rev-vdW-DF2 + harmonic transition-state theory gives N diffusion into the stepped Ru(10-15) surface (most weakly bound N adatom at a coverage of 9.9 atoms/nm² (10 per cell), the rest remaining adsorbed, from its most stable surface site to its most stable subsurface site within 2.15 Å of the surface) (remark: not checked against measurements; metastable, as a structure with two adatoms bonded lies lower; rough, as the saddle is mainly a motion of other atoms; the saddle leads to a state with another adatom moved) a log10 of the rate constant in s⁻¹ (200 °C) of -3.6, a log10 of the rate constant in s⁻¹ (300 °C) of -0.7 and a log10 of the rate constant in s⁻¹ (400 °C) of 1.3.
RPBE + harmonic transition-state theory on rescaled rev-vdW-DF2 geometries and vibrations predicts that penetration of atomic nitrogen into the scandium-terminated (010) surface of ScSi (axes c < a < b, the most weakly bound atom of an adsorbed layer of 10.3 N atoms/nm² (6 per cell), with the others left on the surface, from its most stable site up to 2.15 Å deep to that 2.15 to 4.3 Å deep) (remark: not checked against measurements) has a log10 of the rate constant in s⁻¹ (200 °C) of -0.6, a log10 of the rate constant in s⁻¹ (300 °C) of 1.8 and a log10 of the rate constant in s⁻¹ (400 °C) of 3.4.